compound; case; functional; remark; isotropic hyperfine parameter a(⁶⁹Ga) [MHz]; ⁶⁹Ga anisotropic hyperfine parameter b (A∥ = a + 2b) [MHz]
hexagonal gallium nitride; F interstitial neighboring a Mn atom occupying a Ga lattice site, charge -1, spin 2, about Cs symmetry, nucleus: Ga with 4 N at 1.94 to 1.95 Å, 3.19 Å from the atom with the most spin, mean of 2 alike; r2SCAN on HSE06 geometries; "the isotropic part lacks core polarization; in a test radical the isotropic part was over 25% off the all-electron value"; 19.7; 1.09